Computed values

TaSrO₂ (C2/m), using the CaTaO₂ cell parameters by HSE06 hybrid DFT (remark: doubtful) -> ⟨v_F⟩ 7.716 10⁵ m/s